DFT results

Formula & Symmetry & Theory & Reflectance at 450 nm [%] & Reflectance at 550 nm [%] & Reflectance at 633 nm [%] & Reflectance at 650 nm [%] \\
\hline
Ga4Nb2Zr & I4/mmm & r²SCAN & 52 & 45 & 50 & 51 \\
Bi4La2Sn & I4/mmm & r²SCAN+rVV10 & 56 & 55 & 56 & 56 \\
O3RhSr & I4/mcm & r²SCAN & 32 & 43 & 44 & 44 \\
Y5Sc4 & I4/mmm & r²SCAN & 47 & 51 & 55 & 55 \\
Al8La3Zr & R3m & r²SCAN & 60 & 61 & 59 & 59 \\
Cu6La2P5 & I4/mmm & r²SCAN & 40 & 39 & 41 & 42 \\
Al2NTa3 & P4_132 & r²SCAN & 47 & 54 & 55 & 55 \\
Nb4RuTa3 & P4/mmm & r²SCAN & 52 & 60 & 64 & 65 \\
AuHf2Nb & P4/mmm & r²SCAN & 48 & 52 & 56 & 56 \\
Ga8Pt3Sr3 & C2/m & r²SCAN & 55 & 61 & 60 & 60 \\
Ca2Ni2Rh & Immm & r²SCAN & 54 & 55 & 54 & 54 \\
As4ScYZr2 & P2/m & r²SCAN & 38 & 37 & 34 & 34 \\
perovskite-type BRh3Tm & - & r²SCAN & 63 & 53 & 54 & 54 \\
TaTiW14 & Cmmm & r²SCAN & 52 & 54 & 58 & 59 \\
Mg5Pd3Ag & P63/mcm & r²SCAN & 55 & 74 & 82 & 83 \\
AgMn4Ti5 & P4/mmm & r²SCAN & 50 & 53 & 51 & 51 \\
CaIr6Si4 & P-6m2 & r²SCAN & 46 & 48 & 54 & 52 \\
Ag6AlZn5 & Cmmm & r²SCAN & 61 & 58 & 57 & 60 \\
HfRu4Sn3 & I4/mmm & r²SCAN & 46 & 48 & 48 & 48 \\
AlCuZn & Imm2 & r²SCAN & 69 & 76 & 76 & 76 \\
Er5NiPb3 & P63/mcm & r²SCAN & 51 & 44 & 50 & 50 \\
La5SbTe4 & I4/mmm & r²SCAN+rVV10 & 22 & 21 & 22 & 22 \\
CaIn4Ni & Pmma & r²SCAN & 65 & 64 & 69 & 70 \\
Ga2PtSc & Cmcm & r²SCAN & 50 & 52 & 55 & 55 \\